Computed values

Crystal	Case	Functional	Remark	Fermi-level density of states of cation layer 1 [per eV per cation]	Fermi-level density of states of cation layer 2 [per eV per cation]	Fermi-level density of states of cation layer 3 [per eV per cation]	Fermi-level density of states of cation layer 4 [per eV per cation]	Fermi-level density of states of cation layer 5 [per eV per cation]	Fermi-level density of states of cation layer 6 [per eV per cation]
short-circuited VN(111)/Pca2_1-Hf0.5Zr0.5O2(001)/VN(111) heterostructure with each electrode terminated by its V plane	8 cation planes thick, ordered alloy, rock-salt VN strained to fit the film, abrupt single-domain model, polarization counted from cubic fluorite, planes counted from the interface that the polarization points away from	r²SCAN+rVV10	not checked against measurements	0.10	0.0045	0.00045	4e-05	5.8e-05	0.00063
ZrB2(0001)/w-Al0.67Sc0.33N(0001)/ZrB2(0001) junction in short circuit with Zr termination of both electrodes	8 cation planes thick, ordered alloy with zigzag chains of the rarer cation, AlB2-type ZrB2 strained to fit the film, abrupt single-domain model, planes counted from the interface that the polarization points away from	r²SCAN+rVV10	not checked against measurements	0.12	0.045	0.019	0.0038	0.0011	0.0027
NiAl(001)/BaTiO3(001)/NiAl(001) capacitor (P4mm film, Ni-terminated electrodes) under short-circuit boundary conditions	17 cation planes thick, ending in BaO, CsCl-type NiAl strained to fit the film, abrupt single-domain model, planes counted from the interface that the polarization points away from	r²SCAN+rVV10	not checked against measurements	0.052	0.039	0.00087	0.0027	2.8e-05	0.00021
shorted capacitor of wurtzite Al0.67Sc0.33N (0001) on Ti-ended TiN(111) and under Ru(0001)	8 cation planes thick, ordered alloy with zigzag chains of the rarer cation, rock-salt TiN and hcp Ru strained to fit the film, abrupt single-domain model, polarized toward the top interface, planes counted from the interface that the polarization points away from	r²SCAN+rVV10	not checked against measurements; the bottom electrode is strained by up to 5.6%	0.058	0.0071	0.00076	0.00011	0.00025	0.0015
a shorted capacitor of polar (Pca21) Hf0.5Zr0.5O2 (111) between Ru(0001) electrodes	6 cation planes thick, ordered alloy, hcp Ru strained to fit the film, abrupt single-domain model, polarization counted from cubic fluorite, with Ta in place of all the outermost cations and 1/2 O added for each outermost cation at its top interface, polarized toward the top interface, planes counted from the interface that the polarization points away from	r²SCAN+rVV10	not checked against measurements; the film became distorted at an interface	0.081	0.0048	0.00028	0.00026	0.0047	0.14
short-circuited NbN(111)/wz-GaN(0001)/NbN(111) heterostructure with each electrode terminated by its N plane	8 cation planes thick, rock-salt NbN strained to fit the film, abrupt single-domain model, planes counted from the interface that the polarization points away from	r²SCAN+rVV10	not checked against measurements	0.0032	0.00023	4.2e-05	2.4e-05	7.2e-05	0.00030
ferroelectric o-phase (Pca21) Hf0.5Zr0.5O2 (001) layer between two grounded Mo (110) contacts	8 cation planes thick, ordered alloy, bcc Mo strained to fit the film, abrupt single-domain model, polarization counted from cubic fluorite, with 1/2 O removed and 1/2 F added for each outermost cation at its top interface, polarized away from the top interface, planes counted from the interface that the polarization points away from	r²SCAN+rVV10	not checked against measurements	0.096	0.0061	0.00035	3.1e-05	5e-05	0.00068
short-circuited WN(0001)/Pca2_1-HfO2(111)/WN(0001) heterostructure with each electrode terminated by its W plane	6 cation planes thick, NiAs-type WN strained to fit the film, abrupt single-domain model, polarization counted from cubic fluorite, planes counted from the interface that the polarization points away from	r²SCAN+rVV10	not checked against measurements; the electrode is strained by up to 5.0%	0.037	0.0018	0.00011	0.00043	0.0064	0.14
short-circuited TaN(111)/wz-GaN(0001)/TaN(111) heterostructure with each electrode terminated by its Ta plane	8 cation planes thick, rock-salt TaN strained to fit the film, single domain, planes counted from the interface that the polarization points away from	r²SCAN+rVV10	not checked against measurements; an interface reacted	0.030	0.0027	0.00061	0.00029	0.00096	0.0047
MFM capacitor at 0 V (ferroelectric: Pca21 Hf0.5Zr0.5O2 (001), both electrodes: Si-terminated MoSi2 (001))	8 cation planes thick, ordered alloy, tetragonal MoSi2 strained to fit the film, abrupt single-domain model, polarization counted from cubic fluorite, polarized from bottom to top, with one O vacancy in the outermost layer at the bottom interface, one per 53 Å², neutral cell, planes counted from the interface that the polarization points away from	r²SCAN+rVV10	not checked against measurements	0.17	0.0059	0.00042	3.9e-05	3.5e-05	0.00039
a shorted capacitor of polar (Pca21) ZrO2 (001) between Ag(111) electrodes	8 cation planes thick, fcc Ag strained to fit the film, abrupt single-domain model, polarization counted from cubic fluorite, planes counted from the interface that the polarization points away from	r²SCAN+rVV10	not checked against measurements; the electrode is strained by up to 5.3%	0.0086	0.00057	3.7e-05	5.8e-06	4.4e-05	0.00058
a shorted capacitor of polar (Pca21) HfO2 (111) between Pt(111) electrodes	6 cation planes thick, fcc Pt strained to fit the film, abrupt single-domain model, polarization counted from cubic fluorite, planes counted from the interface that the polarization points away from	r²SCAN+rVV10	not checked against measurements; an electrode reconstructed	0.026	0.0015	8e-05	0.00015	0.0026	0.036